Crystal; Symmetry; Functional; Result
AlCCr3; No. 221; r2SCAN meta-GGA; incompressibility 160 GPa
Na3H2At; I4/mmm; r2SCAN meta-GGA; E(VB) − E(VB−1) 0.08 eV
NASICON-type CaHf4O24P6; -; r2SCAN meta-GGA; incompressibility 91 GPa
Ag2EuF2SrTe2; No. 99; r2SCAN shifted to the HSE06 gap; "refractive index n (λ → ∞) 2.37; clamped-ion dielectric permittivity ε(∞) 5.61; index of refraction at 589 nm 2.54; Δn (long-wavelength limit) 0.006; 589 nm birefringence 0.007; direct optical absorption onset E_onset at 1 μm⁻¹ 2.70 eV"